{"formula": "K3Na2In4I9", "sg": "Immm", "xc": "r2SCAN+rVV10", "crystallographic density Dx [g cm⁻³]": 4.29, "E_compound − E_competing phases [meV/atom]": 28, "cohesive energy [eV per atom]": 2.69}
{"formula": "LaCuGeN", "sg": "P4/nmm, #129", "xc": "r²SCAN", "modulus of elasticity in shear [GPa]": 64, "Young's modulus E [GPa]": 163}
{"formula": "Y3NiTe2", "sg": "C2/m, #12", "xc": "r²SCAN", "E_form [eV per atom]": -1.12}
{"formula": "HfTi3C3N", "sg": "R3m", "case": "(01-18) surface", "xc": "r²SCAN", "remark": "on the second side of (01−18), N next to Hf, H to C and Hf", "activation barrier Ea for NH3(ads) dissociation calculated with the r2SCAN functional [eV]": 0.81, "transition-state energy ETS for dissociative adsorption of NH3 (r²SCAN) [eV]": -0.23}
{"formula": "Nb2Ge", "sg": "Pnnm, #58", "xc": "r²SCAN", "E_form [eV per atom]": -0.45}
{"formula": "Li3NiFeSc3O8", "sg": "R-3m, #166", "xc": "r2SCAN+U", "crystallographic density Dx [g cm⁻³]": 4.16, "E_compound − E_competing phases [meV/atom]": 58}
{"formula": "Cs2CuBi", "sg": "Cmcm, #63", "xc": "r²SCAN", "net magnetic moment μ [μB per atom]": 0.00}
{"formula": "Ba6Mg2CrTaMo2O18", "sg": "Immm, #71", "xc": "r2SCAN+U", "E_form [eV per atom]": -2.96}
{"formula": "Hf2Zr4SiBr12 (10-1)", "sg": "P-1, #2", "xc": "r2SCAN+rVV10", "remark": "perhaps lowered by a distortion", "surface energy γ [J/m^2]": 0.30}
{"formula": "SrNdAlGeO6", "sg": "C2/c, #15", "xc": "r²SCAN", "E_form [eV per atom]": -3.03}
{"formula": "Co9S4", "sg": "I4/m", "xc": "a learned potential, on slabs that it relaxed and DFT didn't", "weighted surface energy ⟨γ⟩ from the Wulff construction (slabs optimised with an ML potential, not with DFT) [J/m^2]": 1.00, "fractional contribution of the dominant facet family to the Wulff surface area, using MLFF-relaxed rather than DFT-relaxed slabs [%]": 57, "flatness of the Wulff polyhedron based on surface slabs relaxed only with a machine-learned force field": 1, "elongation of the Wulff construction from slabs optimized with a machine learning interatomic potential but not with DFT": 1.69, "sphericity Ψ of the Wulff construction from slabs optimized with a machine-learned interatomic potential and not with DFT": 0.89}
{"formula": "Gd16Ti15O45(BO3)", "sg": "P1, #1", "xc": "r2SCAN+U", "volume [Å^3/atom]": 11.9}
{"formula": "Hf4Sn2N3", "sg": "R-3m", "xc": "r²SCAN", "E_form [eV per atom]": -1.22}
{"formula": "ZnMoN2", "sg": "P63mc, #186", "xc": "r²SCAN", "volume [Å^3/atom]": 10.5}
{"formula": "YCuS2 (101)", "sg": "Pnma, #62", "xc": "r2SCAN+rVV10", "surface energy γ [J/m^2]": 0.71}
{"formula": "HfZr2Pd3", "sg": "P4mm, #99", "xc": "r²SCAN", "bulk elastic modulus [GPa]": 143}